Calculated properties

strontium lead tin oxide Sr₆PbSnO₂ (P4/mmm, #123), ε_[100] = +2%, uniaxial
functional: MACE-MPA-0+D3(BJ) (machine-learned potential)
mean atomic volume: 27.0 Å^3/atom